Simulation summary

| Compound | Symmetry | Case | Method | Remark | Result |
|---|---|---|---|---|---|
| TaNbCrN3 | Imm2 | - | LDA | - | average DOS within approximately ±0.2 eV of the Fermi level 0.617 states/eV per atom; spin polarization near the Fermi level 33.37 %; largest local spin magnetic moment μ_spin 2.122 μB |
| MoSnSe4 | P-6m2 | same cell size and shape as MoReSe4 | optB88-vdW | - | average DOS within approximately ±0.2 eV of the Fermi level 0.346 states/eV per atom |
| PtInGa | F-43m | - | LDA | - | average DOS within approximately ±0.2 eV of the Fermi level 0.381 states/eV per atom; mean Fermi speed 10.84 10⁵ m/s |
| Pb2HfNbO6 | P4/mmm | -3% uniaxial strain along [100], other dimensions held | LDA | - | average DOS within approximately ±0.2 eV of the Fermi level 0.334 states/eV per atom; strain energy Es 16.29 meV/atom; σ (uniaxial, tension positive) -13.52 GPa |
| LiIrAu | Imma | -3.6% uniaxial strain parallel to [100] | PBEsol | - | average DOS within approximately ±0.2 eV of the Fermi level 0.362 states/eV per atom; σ (uniaxial, tension positive) -10.70 GPa |
| PdAsSe | Immm | at 5 GPa | PBE+D3(BJ) | - | average DOS within approximately ±0.2 eV of the Fermi level 0.511 states/eV per atom |
| AuBiS2 | P3m1 | - | RPBE | - | average DOS within approximately ±0.2 eV of the Fermi level 0.264 states/eV per atom; mean Fermi speed 5.314 10⁵ m/s |
| PtNi3 | Pmmm | +2.4% uniaxial strain parallel to [010] | PBE | - | average DOS within approximately ±0.2 eV of the Fermi level 1.558 states/eV per atom; spin polarization near the Fermi level -69.99 %; largest local spin magnetic moment μ_spin 0.672 μB |
| RuNiCu | Fmm2 | at 10 GPa | PBE | - | average DOS within approximately ±0.2 eV of the Fermi level 1.342 states/eV per atom; mean Fermi speed 2.738 10⁵ m/s |
| PtPd2NiSi4 | Pm | +1.5% equibiaxial strain in (001) | PBE | - | average DOS within approximately ±0.2 eV of the Fermi level 0.275 states/eV per atom |
| Heusler MnRu2Si | Fm-3m | +3% equibiaxial strain in (001) | r²SCAN | - | average DOS within approximately ±0.2 eV of the Fermi level 0.548 states/eV per atom; mean Fermi speed 3.771 10⁵ m/s; spin polarization near the Fermi level 86.21 %; largest local spin magnetic moment μ_spin 3.452 μB |
| TiSeTe | P-6m2 | same cell size and shape as MoSeTe | LDA | - | average DOS within approximately ±0.2 eV of the Fermi level 0.708 states/eV per atom |
| AlCu | Pm-3m | at 2 GPa | r²SCAN | - | average DOS within approximately ±0.2 eV of the Fermi level 0.283 states/eV per atom |
| Co2PF | R-3m | at 4 GPa | PBE | - | average DOS within approximately ±0.2 eV of the Fermi level 0.693 states/eV per atom; mean Fermi speed 2.694 10⁵ m/s |
| LiMg2 | P6_3/mmc | -2% uniaxial strain parallel to [0001] | PBEsol | doubtful | average DOS within approximately ±0.2 eV of the Fermi level 0.384 states/eV per atom |
| Hf2Ti2CN3 | Pmm2 | +1.8% [010]/[001] shear strain | WC | - | average DOS within approximately ±0.2 eV of the Fermi level 0.362 states/eV per atom |
| Mn2SSe | P3m1 | - | PBE | not the ground state; doubtful | average DOS within approximately ±0.2 eV of the Fermi level 0.363 states/eV per atom; spin polarization near the Fermi level -37.42 % |
| GeSe | F-43m | - | revTPSS | - | average DOS within approximately ±0.2 eV of the Fermi level 0.158 states/eV per atom; mean Fermi speed 3.425 10⁵ m/s |
| Al2MnCu | P4/mmm | - | LDA | - | average DOS within approximately ±0.2 eV of the Fermi level 0.453 states/eV per atom; mean Fermi speed 4.140 10⁵ m/s; spin polarization near the Fermi level -14.72 %; largest local spin magnetic moment μ_spin 2.025 μB |
| LaGa2 | P6/mmm | same cell size and shape as YGa2 | WC | - | average DOS within approximately ±0.2 eV of the Fermi level 0.640 states/eV per atom; mean Fermi speed 4.221 10⁵ m/s |
| ZrTe2 | P-3m1 | +1% equibiaxial strain in (0001) | r2SCAN+rVV10 | - | average DOS within approximately ±0.2 eV of the Fermi level 0.266 states/eV per atom; mean Fermi speed 4.956 10⁵ m/s |
| RbWN2F | P4/mmm | - | PBEsol | - | average DOS within approximately ±0.2 eV of the Fermi level 0.331 states/eV per atom |
| V2MoRu | Fm-3m | at 3 GPa | r²SCAN | - | average DOS within approximately ±0.2 eV of the Fermi level 0.425 states/eV per atom |
| NbSnS3Se | P3m1 | - | r2SCAN+rVV10 | - | average DOS within approximately ±0.2 eV of the Fermi level 0.536 states/eV per atom |